Simulation summary

We ran bond-order (force field) on CdZn2Te3 in Cc (-0.75% biaxial strain in the (001) plane) and found that its volume per atom is 29.2 A^3/atom. We ran r2SCAN+D3(BJ)+SOC on ScZr2ZnN in P4/mmm and found that its density of electronic states g(E) within roughly 0.2 eV on either side of the Fermi level is 0.426 states/eV per atom. We ran r2SCAN on Hf4SnC2Se in P-6m2 and found that its ab-plane electron-phonon resistivity at 300 K is 15.24 μΩ·cm, its electron-phonon mass enhancement parameter λ is 0.340 and its mean free path le of conduction electrons at 300 K is 9.510 nm. When Cs2InScS4 in P-3m1 is calculated with PET-MAD-S 1.6 (machine-learned potential), the elastic modulus C44 is 22.36 GPa, the Voigt-Reuss-Hill Poisson ratio ν_VRH is 0.286, the longitudinal wave velocity of the polycrystalline aggregate is 4.305 km s⁻¹, the polycrystalline transverse sound velocity is 2.356 km s⁻¹ and the θD^el is 262.6 K.